First-principles data

gaseous TaOI⁻, anion of: iodooxotantalum by ωB97M-V//ωB97X-D3(BJ) → spin multiplicity of the lowest electronic state 2
gaseous PtBr(CO)⁻, anion of: bromo(carbonyl)platinum by ωB97M-V//ωB97X-D3(BJ) → spin multiplicity of the lowest electronic state 1
gaseous GeHMe, name: hydrido(methyl)germanium by ωB97M-V//ωB97X-D3(BJ) → spin multiplicity of the lowest electronic state 1
gaseous VI3 by ωB97M-V//PBE0-D3(BJ) → ground-state spin multiplicity, M = 2S + 1 3